an unsupported 5-cation-layer (101) slab cleaved from ferroelectric o-HfO<sub>2</sub> (Pca21) (polar axis [001], no adsorbates) was studied in LDA on r²SCAN+rVV10 geometries (remark: not checked against measurements; includes the effect of the field from its faces' net charge; it may have no barrier to the lower form; only metastable), where its slab energy in excess of the bulk crystal divided by the total area of both surfaces equals 2.252 J/m2 and its energy with respect to the bulk monoclinic (P21/c) phase equals 1071.8 meV per cation.
an unsupported 8-cation-layer (101) slab cleaved from ferroelectric o-ZrO<sub>2</sub> (Pca21) (1×2 slab, polar c axis, 3 added F⁻ at the positive face and as many F on O sites at the negative face per 74 Å² cell) was studied in r²SCAN on r²SCAN+rVV10 geometries (remark: not checked against measurements; includes the effect of the field from its faces' net charge), where its excess energy normalised to surface area, averaged over both sides, taking the crystal and free HF and H<sub>2</sub>O at 0 K as zero equals 0.777 J/m2, its E − E<sub>ref</sub> (ref.: bulk monoclinic P21/c with isolated HF and H<sub>2</sub>O at 0 K) equals 274.8 meV per cation and its ΔE per added surface charge pair vs. the bare slab (HF consumed, H<sub>2</sub>O released, ΔE < 0 is favorable) equals -3.468 eV.
Within r²SCAN+rVV10, a free-standing (001) film of 2 cation layers cut from tetragonal (P42/nmc) Hf0.5Zr0.5O2 (indexed on a 3.6 × 3.6 × 5.2 Å cell, Hf and Zr in alternate planes, with 2 × (O replaced by 2 F) on each face per 26 Å² cell) (remark: not checked against measurements; the film left that phase as it relaxed, and what it became depends on the search) is found to have an excess energy normalised to surface area, averaged over both sides, taking the crystal and free HF and H<sub>2</sub>O at 0 K as zero of -1.398 J/m2, an E − E<sub>ref</sub> (ref.: bulk monoclinic P21/c with isolated HF and H<sub>2</sub>O at 0 K) of -1023.7 meV per cation and an abs(E<sub>vac</sub>(top face) − E<sub>vac</sub>(bottom face)) of 0.00 eV.
Within r²SCAN on r²SCAN+rVV10 geometries, an unsupported (001) thin film of brookite-phase TiO<sub>2</sub> with 2 cation layers (9.2 x 5.4 x 5.1 Å reference cell for hkl, uncovered surfaces) (remark: not checked against measurements; the film left that phase as it relaxed, and what it became depends on the search) is found to have a slab energy in excess of the bulk crystal divided by the total area of both surfaces of 0.716 J/m2 and an abs(E<sub>vac</sub>(top face) − E<sub>vac</sub>(bottom face)) of 0.00 eV.